First-principles data

Task: estimate the transition-state theory on rev-vdW-DF2//r2SCAN+rVV10 (no better than guessing on published processes) result for the initial uptake of bis(ethylcyclopentadienyl)ruthenium after the inhibitor HCOOH (100 Pa; a layer with a one-molecule gap in each cell wherever it stays) on bare Cu(111) versus methylated amorphous SiO2 (a model of SiOCH), with 2.8 Si-CH3 and 1.4 OH per nm² (precursor at 10 Pa) (remark: this method missed its lab check on sticking probabilities; first steps on ideal surfaces, not a film's selectivity; one patch of a glass that a learned potential made; the limits are for a further step that takes 1 s or no time; the slab may have a lower form; this approach missed its lab check on selectivity; uptake on SiOCH may be too low).
Answer: lower limit of log_10[R_uptake(Cu(111))/R_uptake(SiOCH)] at 350 °C 13.8 and orders of magnitude by which uptake on Cu(111) is faster than on SiOCH at 350 °C, upper limit 15.3